W9VNb2 in Immm
functional: r2SCAN meta-GGA
incompressibility: 284 GPa

Fe2CaSiP in I4mm
functional: GGA-PBEsol
incompressibility: 121 GPa

Al3Fe2Ru in P4/mmm
functional: GGA-PBEsol
incompressibility: 191 GPa

Rh5Ru3 in Pmm2
functional: MACE-MPA-0 (machine-learned potential)
incompressibility: 300 GPa